r²SCAN ΔSCF on r²SCAN+rVV10 geometries predicts that a surface Si atom (bonded to O and Si, and to 2 O of the adsorbate; 0.3 Å below the adsorbate-free surface's top heavy atom) beside reacted H2O2 (split into 2 × OH (on Si)) on (2×1)-reconstructed Si(100) surface with one Si–OH and one Si–H per dimer, all Si–OH on the same side of the row (surface concentration Γ = 0.85 nm⁻²) (remark: other products may be lower) has an EB(Si 2p3/2) (adsorbate-free surface E_vac = 0, calibrated to one experimental line) of 106.25 eV, a Si 2p3/2 core-level shift with respect to the substrate line of 2.68 eV, an initial-state term of ΔEB(Si 2p3/2) relative to the substrate line of 1.20 eV and a final-state term of ΔEB(Si 2p3/2) relative to the substrate peak of 1.48 eV. HSE06 ΔSCF on r²SCAN+rVV10 geometries gives a surface Si atom (bonded to 3 O, and to S of the adsorbate; 1.3 Å below the adsorbate-free surface's top heavy atom) beside adsorbed atomic S on amorphous SiO2 surface at a coverage of 4.1 OH per nm² (surface concentration Γ = 0.69 nm⁻²) (remark: its lab check passed, but had no case like this; one small patch, and a learned potential made the glass; the surface is metastable, as it has a lower form; a bond of the surface opens) an EB(Si 2p3/2) (adsorbate-free surface E_vac = 0, calibrated to one experimental line) of 108.71 eV and a Si 2p3/2 core-level shift with respect to the substrate line of -0.21 eV.